First-principles data

Calculations on a (10-10) film of TaMo3N4 (about 7 Å thick) with DFT-PBE yield a density of states within about 0.2 eV of the Fermi energy of 0.561 states/eV per atom.

With DFT-r2SCAN, we obtain for monoclinic AlIn5P2As3Sb [Cm, monoclinic] a volume per atom of 27.5 Å³ per atom.